Computed values

Within r2SCAN meta-GGA, ordered Cu3In0.5Ga0.5 (space group Pmm2) is found to have a volume-normalised absorption cross-section of a small spherical particle in water over 400–700 nm of 26 μm²/μm³ and a volume-normalised absorption cross-section of a small spherical particle in water over 700–1350 nm of 1.2 μm²/μm³.
Sc3O2N (space group Immm) was studied in r2SCAN meta-GGA, where its volume-normalised absorption cross-section of a small spherical particle in water over 400–700 nm equals 73 μm²/μm³ and its volume-normalised absorption cross-section of a small spherical particle in water over 700–1350 nm equals 2.7 μm²/μm³.
Ag3Au3Al2 (space group P-62m) was studied in r2SCAN meta-GGA, where its volume-normalised absorption cross-section of a small spherical particle in water over 400–700 nm equals 15 μm²/μm³ and its volume-normalised absorption cross-section of a small spherical particle in water over 700–1350 nm equals 4.1 μm²/μm³.
Within r2SCAN meta-GGA, Hf3GeN2 (space group P6_3/mmc) is found to have a volume-normalised absorption cross-section of a small spherical particle in water over 400–700 nm of 15 μm²/μm³ and a volume-normalised absorption cross-section of a small spherical particle in water over 700–1350 nm of 3.7 μm²/μm³.
Ag4Au4In (space group I4/mmm) was studied in r2SCAN meta-GGA, where its volume-normalised absorption cross-section of a small spherical particle in water over 400–700 nm equals 34 μm²/μm³ and its volume-normalised absorption cross-section of a small spherical particle in water over 700–1350 nm equals 1.0 μm²/μm³.
SrY3Rh8 (space group R3m) was studied in r2SCAN meta-GGA, where its volume-normalised absorption cross-section of a small spherical particle in water over 400–700 nm equals 15 μm²/μm³ and its volume-normalised absorption cross-section of a small spherical particle in water over 700–1350 nm equals 2.8 μm²/μm³.
Ba11Sb10 (space group Immm) was studied in r2SCAN+rVV10, where its volume-normalised absorption cross-section of a small spherical particle in water over 400–700 nm equals 12 μm²/μm³ and its volume-normalised absorption cross-section of a small spherical particle in water over 700–1350 nm equals 2.6 μm²/μm³.
Within r2SCAN meta-GGA, Ti4O (space group Pmmm) is found to have a volume-normalised absorption cross-section of a small spherical particle in water over 400–700 nm of 13 μm²/μm³ and a volume-normalised absorption cross-section of a small spherical particle in water over 700–1350 nm of 4.1 μm²/μm³.
Within r2SCAN meta-GGA, Ca2AuSn (space group Amm2) is found to have a volume-normalised absorption cross-section of a small spherical particle in water over 400–700 nm of 21 μm²/μm³ and a volume-normalised absorption cross-section of a small spherical particle in water over 700–1350 nm of 5.9 μm²/μm³.
Within r2SCAN meta-GGA, HfPt3Al (space group C2/m) is found to have a volume-normalised absorption cross-section of a small spherical particle in water over 400–700 nm of 14 μm²/μm³ and a volume-normalised absorption cross-section of a small spherical particle in water over 700–1350 nm of 5.1 μm²/μm³.
Ca2Rh4InGe3 (space group P-4m2) was studied in r2SCAN meta-GGA, where its volume-normalised absorption cross-section of a small spherical particle in water over 400–700 nm equals 24 μm²/μm³ and its volume-normalised absorption cross-section of a small spherical particle in water over 700–1350 nm equals 5.3 μm²/μm³.
Y3RhAg2 (space group Cmmm) was studied in r2SCAN meta-GGA, where its volume-normalised absorption cross-section of a small spherical particle in water over 400–700 nm equals 29 μm²/μm³ and its volume-normalised absorption cross-section of a small spherical particle in water over 700–1350 nm equals 8.1 μm²/μm³.
Within r2SCAN meta-GGA, ZrMnCoP2 (space group I-4m2) is found to have a volume-normalised absorption cross-section of a small spherical particle in water over 400–700 nm of 14 μm²/μm³ and a volume-normalised absorption cross-section of a small spherical particle in water over 700–1350 nm of 6.0 μm²/μm³.
PrPd2As2 (space group I4/mmm) was studied in r2SCAN meta-GGA, where its volume-normalised absorption cross-section of a small spherical particle in water over 400–700 nm equals 19 μm²/μm³ and its volume-normalised absorption cross-section of a small spherical particle in water over 700–1350 nm equals 6.2 μm²/μm³.
Within r2SCAN meta-GGA, LaNi (space group Pnma) is found to have a volume-normalised absorption cross-section of a small spherical particle in water over 400–700 nm of 14 μm²/μm³ and a volume-normalised absorption cross-section of a small spherical particle in water over 700–1350 nm of 4.5 μm²/μm³.
Within r2SCAN meta-GGA, LaAgC (space group C2/m) is found to have a volume-normalised absorption cross-section of a small spherical particle in water over 400–700 nm of 28 μm²/μm³ and a volume-normalised absorption cross-section of a small spherical particle in water over 700–1350 nm of 8.0 μm²/μm³.
Sc3Co2Ge7 (space group Cmmm) was studied in r2SCAN meta-GGA, where its volume-normalised absorption cross-section of a small spherical particle in water over 400–700 nm equals 12 μm²/μm³ and its volume-normalised absorption cross-section of a small spherical particle in water over 700–1350 nm equals 4.6 μm²/μm³.
Within r2SCAN meta-GGA, Au6In2Sn (space group C2/m) is found to have a volume-normalised absorption cross-section of a small spherical particle in water over 400–700 nm of 15 μm²/μm³ and a volume-normalised absorption cross-section of a small spherical particle in water over 700–1350 nm of 3.9 μm²/μm³.
AcZn2AlSi (space group Imm2) was studied in r2SCAN meta-GGA, where its volume-normalised absorption cross-section of a small spherical particle in water over 400–700 nm equals 11 μm²/μm³ and its volume-normalised absorption cross-section of a small spherical particle in water over 700–1350 nm equals 4.7 μm²/μm³.
PdAu2Zn (space group P4/mmm) was studied in r2SCAN meta-GGA, where its volume-normalised absorption cross-section of a small spherical particle in water over 400–700 nm equals 18 μm²/μm³ and its volume-normalised absorption cross-section of a small spherical particle in water over 700–1350 nm equals 4.0 μm²/μm³.
Within r2SCAN meta-GGA, Y2RhIr3Ge4 (space group P-4m2) is found to have a volume-normalised absorption cross-section of a small spherical particle in water over 400–700 nm of 19 μm²/μm³ and a volume-normalised absorption cross-section of a small spherical particle in water over 700–1350 nm of 5.4 μm²/μm³.
Within r2SCAN meta-GGA, YPd7Sn2 (space group I4/mmm) is found to have a volume-normalised absorption cross-section of a small spherical particle in water over 400–700 nm of 15 μm²/μm³ and a volume-normalised absorption cross-section of a small spherical particle in water over 700–1350 nm of 6.2 μm²/μm³.
CaLaIrGe2 (space group C2/m) was studied in r2SCAN meta-GGA, where its volume-normalised absorption cross-section of a small spherical particle in water over 400–700 nm equals 16 μm²/μm³ and its volume-normalised absorption cross-section of a small spherical particle in water over 700–1350 nm equals 6.6 μm²/μm³.
CaPtAl4 (space group Cmcm) was studied in r2SCAN meta-GGA, where its volume-normalised absorption cross-section of a small spherical particle in water over 400–700 nm equals 15 μm²/μm³ and its volume-normalised absorption cross-section of a small spherical particle in water over 700–1350 nm equals 4.5 μm²/μm³.
SrLaAgZn (space group F-43m) was studied in r2SCAN meta-GGA, where its volume-normalised absorption cross-section of a small spherical particle in water over 400–700 nm equals 32 μm²/μm³ and its volume-normalised absorption cross-section of a small spherical particle in water over 700–1350 nm equals 8.4 μm²/μm³.
Mg13Al16 (space group I-43m) was studied in r2SCAN meta-GGA, where its volume-normalised absorption cross-section of a small spherical particle in water over 400–700 nm equals 4.4 μm²/μm³ and its volume-normalised absorption cross-section of a small spherical particle in water over 700–1350 nm equals 1.4 μm²/μm³.
Within r2SCAN meta-GGA, NiCu (space group P63/mmc) is found to have a volume-normalised absorption cross-section of a small spherical particle in water over 400–700 nm of 17 μm²/μm³ and a volume-normalised absorption cross-section of a small spherical particle in water over 700–1350 nm of 4.3 μm²/μm³.
Within r2SCAN meta-GGA, BaMg10Au2 (space group Fmmm) is found to have a volume-normalised absorption cross-section of a small spherical particle in water over 400–700 nm of 15 μm²/μm³ and a volume-normalised absorption cross-section of a small spherical particle in water over 700–1350 nm of 2.8 μm²/μm³.
Within r2SCAN meta-GGA, CaLaPdZn (space group F-43m) is found to have a volume-normalised absorption cross-section of a small spherical particle in water over 400–700 nm of 25 μm²/μm³ and a volume-normalised absorption cross-section of a small spherical particle in water over 700–1350 nm of 11 μm²/μm³.
Sc4AgAu2Ga (space group R-3m) was studied in r2SCAN meta-GGA, where its volume-normalised absorption cross-section of a small spherical particle in water over 400–700 nm equals 20 μm²/μm³ and its volume-normalised absorption cross-section of a small spherical particle in water over 700–1350 nm equals 12 μm²/μm³.
Within r2SCAN meta-GGA, ordered SrPd2As1.5P0.5 (space group P-4m2) is found to have a volume-normalised absorption cross-section of a small spherical particle in water over 400–700 nm of 34 μm²/μm³ and a volume-normalised absorption cross-section of a small spherical particle in water over 700–1350 nm of 5.2 μm²/μm³.
Within r2SCAN meta-GGA, Ca2Zn6In (space group P-3m1) is found to have a volume-normalised absorption cross-section of a small spherical particle in water over 400–700 nm of 16 μm²/μm³ and a volume-normalised absorption cross-section of a small spherical particle in water over 700–1350 nm of 2.5 μm²/μm³.